ScAuAs2 (P4/nmm), 197Au Mössbauer spectrum by r²SCAN -> ΔE_Q(Au) 1.09 mm/s, Au-site V_zz 10.3 ×10²¹ V/m², Au-site field-gradient asymmetry parameter 0.00
hexagonal Mg3IrIn3Ge2 (No. 189), 193Ir nuclear gamma resonance (NGR) spectrum by r²SCAN -> ΔE_Q(Ir) 2.67 mm/s, Ir-site V_zz 17.3 ×10²¹ V/m², Ir-site field-gradient asymmetry parameter 0.00